Calculated properties

We ran r2SCAN+rVV10 on BaHgGeS₄ (space group No. 40) and found that its net magnetization is 0.00 μ_B/atom.